{"formula": "K₆Be₄O(CO₃)₆", "sg": "No. 148", "xc": "r²SCAN", "B/G": 2.76, "longitudinal sound velocity vL [km s⁻¹]": 4.62, "sound velocity vT (shear mode) [km s⁻¹]": 2.29, "Debye velocity [km s⁻¹]": 2.57, "Debye characteristic temperature [K]": 316, "κ_min [W/m-K]": 0.88}
{"formula": "Co₂SbTe", "sg": "No. 187", "xc": "r²SCAN", "remark": "metallic, and in good metals electrons carry most of the heat", "B/G": 1.69, "longitudinal sound velocity vL [km s⁻¹]": 4.32, "sound velocity vT (shear mode) [km s⁻¹]": 2.49, "Debye velocity [km s⁻¹]": 2.76, "Debye characteristic temperature [K]": 312, "κ_min [W/m-K]": 0.75}
{"formula": "Ni4Cu", "sg": "I4/m", "xc": "r²SCAN", "remark": "metallic, and in good metals electrons carry most of the heat", "B/G": 2.21, "longitudinal sound velocity vL [km s⁻¹]": 5.99, "sound velocity vT (shear mode) [km s⁻¹]": 3.18, "Debye velocity [km s⁻¹]": 3.55, "Debye characteristic temperature [K]": 480, "κ_min [W/m-K]": 1.4}
{"formula": "Ni₅Cu₄", "sg": "No. 139", "xc": "r²SCAN", "remark": "metallic, and in good metals electrons carry most of the heat", "B/G": 2.52, "longitudinal sound velocity vL [km s⁻¹]": 5.64, "sound velocity vT (shear mode) [km s⁻¹]": 2.87, "Debye velocity [km s⁻¹]": 3.22, "Debye characteristic temperature [K]": 433, "κ_min [W/m-K]": 1.3}
{"formula": "C₂₄H₃₈Br₂NiO₂P₂", "sg": "No. 2", "xc": "r²SCAN+rVV10", "B/G": 2.12, "longitudinal sound velocity vL [km s⁻¹]": 3.41, "sound velocity vT (shear mode) [km s⁻¹]": 1.83, "Debye velocity [km s⁻¹]": 2.05, "Debye characteristic temperature [K]": 292, "κ_min [W/m-K]": 0.90}
{"formula": "SrPb(OH)₂Br₂", "sg": "No. 8", "xc": "r²SCAN", "B/G": 2.23, "longitudinal sound velocity vL [km s⁻¹]": 3.00, "sound velocity vT (shear mode) [km s⁻¹]": 1.59, "Debye velocity [km s⁻¹]": 1.78, "Debye characteristic temperature [K]": 196, "κ_min [W/m-K]": 0.47}
{"formula": "silver metaborate", "sg": "No. 9", "xc": "r²SCAN", "B/G": 2.22, "longitudinal sound velocity vL [km s⁻¹]": 3.00, "sound velocity vT (shear mode) [km s⁻¹]": 1.59, "Debye velocity [km s⁻¹]": 1.78, "Debye characteristic temperature [K]": 218, "κ_min [W/m-K]": 0.58}
{"formula": "LaNi6Zn6", "sg": "Immm", "xc": "r²SCAN", "remark": "metallic, and in good metals electrons carry most of the heat", "B/G": 2.74, "longitudinal sound velocity vL [km s⁻¹]": 4.86, "sound velocity vT (shear mode) [km s⁻¹]": 2.41, "Debye velocity [km s⁻¹]": 2.70, "Debye characteristic temperature [K]": 338, "κ_min [W/m-K]": 0.95}
{"formula": "Ti₂Pd₉Zn", "sg": "No. 123", "xc": "r²SCAN", "remark": "metallic, and in good metals electrons carry most of the heat", "B/G": 2.66, "longitudinal sound velocity vL [km s⁻¹]": 5.11, "sound velocity vT (shear mode) [km s⁻¹]": 2.56, "Debye velocity [km s⁻¹]": 2.87, "Debye characteristic temperature [K]": 349, "κ_min [W/m-K]": 0.95}
{"formula": "C₆H₁₃Cl₂NO", "sg": "No. 2", "xc": "r²SCAN+rVV10", "B/G": 2.13, "longitudinal sound velocity vL [km s⁻¹]": 3.81, "sound velocity vT (shear mode) [km s⁻¹]": 2.05, "Debye velocity [km s⁻¹]": 2.29, "Debye characteristic temperature [K]": 325, "κ_min [W/m-K]": 1.0}
{"formula": "ordered Y₃PSe₀.₅S₁.₅", "sg": "No. 12", "xc": "r²SCAN", "remark": "metallic, and in good metals electrons carry most of the heat", "B/G": 1.56, "longitudinal sound velocity vL [km s⁻¹]": 5.92, "sound velocity vT (shear mode) [km s⁻¹]": 3.48, "Debye velocity [km s⁻¹]": 3.86, "Debye characteristic temperature [K]": 409, "κ_min [W/m-K]": 0.91}
{"formula": "BaCuZnGe₂", "sg": "No. 119", "xc": "r²SCAN", "remark": "metallic, and in good metals electrons carry most of the heat", "B/G": 1.59, "longitudinal sound velocity vL [km s⁻¹]": 4.29, "sound velocity vT (shear mode) [km s⁻¹]": 2.51, "Debye velocity [km s⁻¹]": 2.78, "Debye characteristic temperature [K]": 302, "κ_min [W/m-K]": 0.69}